Calculated properties

ordered Cs2Tl2Te2Se0.5S0.5 (#2), (001) biaxial strain, ε = -0.75%; DFT (PBEsol); calculated energy gap 0.0 eV
BaPdGa (#14); DFT (PBEsol); compression modulus 32 GPa
RuRh2Al3 (#123); r2SCAN meta-GGA; volume per atom 13 Å³ per atom
DyCu2Pb (#225); r2SCAN meta-GGA; enthalpy of formation -0.1 eV/atom
Ag4TeF2 (#139); HSE06+D3; ρ_calc 5.869 g cm⁻³; mean nearest-neighbour distance 2.292 angstrom; a 5.268 angstrom; unit cell dimension c 12.18 angstrom; average distance from the Te site to its 6 nearest neighbors 2.622 angstrom
Sc2Ni2Zn (#71); r2SCAN meta-GGA; density of states within about 0.2 eV of the Fermi energy 0.599 states/eV per atom
IrCu12Ga3 (#123); DFT (PBEsol); density of states within about 0.4 eV of the Fermi energy 0.341 states/eV per atom
BaAgAl3 (#107); r2SCAN meta-GGA; volume per atom 24 Å³ per atom
In4Al2P3Sb2As (#146), (10-10) biaxial strain, ε = -2.25%; r2SCAN meta-GGA; strain-induced change in total energy 10.47 meV per atom; average of the two in-plane principal stresses (tension taken as positive) -2.733 GPa
CsSrBi (P4/nmm), at 3 GPa; SG4; hole effective mass mh* harmonically averaged over directions 0.634 mₑ; Voigt–Reuss–Hill shear modulus 5.19 GPa; E_VRH 14.60 GPa; C11 37.43 GPa; C12 17.70 GPa
selenium disulphide (SeS2) (#166); SCAN; calculated energy gap 0.8 eV
ZrCo4Cu (F-43m), spins tetrahedral; DFT-LDA; net magnetization 0.0 μ_B/atom
VAg8 (#139), magnetic ordering: ferromagnetic; DFT (PBEsol); a 8.578 angstrom; unit cell dimension c 4.050 angstrom; ρ_calc 10.18 g cm⁻³; mean nearest-neighbour distance 2.844 angstrom
LuZnPO (#166); DFT (PBEsol); C13 61.36 GPa; C33 204.4 GPa; C44 58.58 GPa; isotropic Poisson ratio (VRH) 0.269; polycrystalline P-wave velocity 5.056 km s⁻¹; polycrystalline shear wave velocity 2.843 km s⁻¹
C2H12Ga2N2 (#14), at 2 GPa; r2SCAN+D3(BJ) (remark: doubtful); electron effective mass 1.44 mₑ
ZrNb4Co (P4/mmm); SevenNet-l3i5 (machine-learned potential); Voigt–Reuss–Hill shear modulus 23.84 GPa; E_VRH 67.73 GPa; C11 198.1 GPa; C12 124.1 GPa; C13 108.9 GPa; C33 196.2 GPa
SnSTe (F-43m), on the lattice of ReSTe; revTPSS; density of states within about 0.4 eV of the Fermi energy 0.315 states/eV per atom
In3GaP2As2 (C2); PBEsol0 (remark: doubtful: the result may owe much to the strain of another method's geometry); calculated energy gap 1.4 eV
C4Se6 (#14), at 2 GPa; r2SCAN+D3(BJ) (remark: doubtful); hole effective mass mh* harmonically averaged over directions 0.702 mₑ
LaHg2Cd (#225); DFT-LDA; enthalpy of formation -0.6 eV/atom
Y3Rh2PdIn3 (#189); r2SCAN+rVV10 (remark: doubtful: it includes the strain energy of another functional's geometry); enthalpy of formation -0.9 eV/atom
spinel titanium disulphide; ωB97X; calculated Eg (direct) 4.261 eV
Ca6SiGeO2 (P4/mmm); DFT (PBEsol); compression modulus 64 GPa
Mg3La4Sn (R-3m); DFT (PBEsol); density of states within about 0.2 eV of the Fermi energy 0.983 states/eV per atom
C16H6N4O4 (#4), at 1.5 GPa; PET-OMAD-S+D3(BJ) (machine-learned potential) (remark: without LO-TO splitting); ω_max(Γ) 3191 cm-1
Fe2OTeCl2 (#59), at 1 GPa; rVV10; density of states within about 0.4 eV of the Fermi energy 0.755 states/eV per atom; spin polarisation near the Fermi level -42.17 %; maximum spin magnetic moment on a single atom 3.041 Bohr magnetons
Ni5AgIn9 (#157), +2% equibiaxial strain in (0001), other strain components zero; r2SCAN meta-GGA; mean nearest-neighbour distance 2.663 angstrom; distance from indium to the closest atom in its first coordination shell 2.653 angstrom; largest In–ligand distance in the first coordination shell 3.375 angstrom
SrSc2S3O (Cmc21), +2.25% biaxial strain in the (001) plane; HSE06 hybrid DFT; a 3.715 angstrom; b 12.02 angstrom; unit cell dimension c 12.68 angstrom; ρ_calc 3.399 g cm⁻³; mean nearest-neighbour distance 2.398 angstrom; distance from strontium to the closest atom in its first coordination shell 2.865 angstrom
Ti2V3Fe (R-3m); optB88-vdW; volume per atom 14 Å³ per atom
TaMo6 (#139); DFT (PBEsol); enthalpy of formation -0.1 eV/atom
TaMoN (#129), at 6 GPa; BEEF-vdW; density of states within about 0.2 eV of the Fermi energy 0.268 states/eV per atom
Ga2BN3 (#44), at 10 GPa; revTPSS; volume per atom 9 Å³ per atom